Na<sub>5</sub>F<sub>4</sub>Br (I4/m) / HSE06 hybrid DFT / calculated energy band gap: 6.56 eV
Ru<sub>5</sub>Ni (P-6m2), 10 GPa / HSEsol / cell volume per atom: 12.3 Å³ per atom